Computed values

Task: estimate the RPBE//r2SCAN+rVV10 result for the etch step (*O)2SiF2 + H2O(g) → (*O)SiF2(OH) + *OH (H2O breaking the Si-O back bond; once the site has reacted with 1 HF) on amorphous SiO2 with 1.4 free OH per nm² (at the Si that starts bonded to F at 1.58, F at 1.58, O at 1.59 and O at 1.61 Å, whose 1.61 Å bond breaks, 1.45 nm² cell) (remark: r2SCAN+rVV10 missed its lab check on barriers; one patch of a glass that a learned potential made; one site of one small amorphous model; the surface is metastable, as it has a lower form).
Answer: E(TS) − E(adsorbed reactants) 1.35 eV, ΔE‡ measured from the separated reactants 1.52 eV, E_a,rev 1.97 eV and effective barrier (largest energy rise from an earlier to a later state along the pathway) 1.52 eV